According to HSE06 on r2SCAN geometries, an In atom (bonded to 7 O; to 6 O without the defect; 3.08 Å from the defect) at interstitial H (charge -1; as a hydroxyl; nearest metals In at 2.4 Å, Zn at 2.5 Å, Ga at 2.6 Å, Zn at 2.9 Å and In at 3.0 Å) in a-InGaZnO4 (remark: such values missed their lab check, which had only other elements; a learned potential made the glass; the structure isn't a minimum in HSE06; it may ionize in a larger cell; metals trap two of the electrons, and in HSE06 such forms are almost never as stable as charge +1; the sign means little, as η is near 1) has an indium-115 quadrupolar coupling C_Q of 312 MHz. At the DFT (LDA) level, Y-doped wurtzite Al0.67Sc0.33N with Y on 12.5% of cation sites (stress-free, single Al26Sc16Y6N48 special quasirandom structure, collective polarization reversal through the hexagonal-BN-like intermediate) shows a switched charge density along c divided by two (P_s) of 90.5 μC cm⁻².